Simulation summary

MnNi6Rh5 (Immm); DFT (r2SCAN); electric field gradient (EFG) Vzz at manganese nuclei: 1.53 ×10²¹ V/m²; EFG asymmetry (Mn): 0.13; size of the Mn NMR quadrupolar coupling CQ: 12.2 MHz; highest Mn NQR frequency: 3.66 MHz